Calculated properties

Formula, Symmetry, Method, Mn 3d PDOS at EF (states/eV/Mn atom), Co 3d PDOS at EF (states/eV/Co atom), Al 3p PDOS at EF (states/eV/Al atom)
MnCoAl2, P4/mmm, r2SCAN, 0.66, 0.35, 0.11